We ran PBEsol+SOC on the (010) surface of CrRu2 (Pnma) (4.0 Å film) and found that its surface energy is 2.87 J/m2.
When the Ru3Al2B2(100) surface (Cmmm, #65) (slab thickness = 7.6 Å) is calculated with DFT-r2SCAN, the surface energy is 2.80 J/m2.
We ran PET-MAD-S 1.6 (machine-learned potential) on the Pd3Au3Cu2(100) surface (Immm, #71) (slab thickness = 5.9 Å) and found that its surface energy is 1.52 J/m2.
We ran MACE-MPA-0 (machine-learned potential) on the RuNi4Al5(100) surface (C2/m, #12) (slab thickness = 17.8 Å) and found that its surface energy is 1.98 J/m2.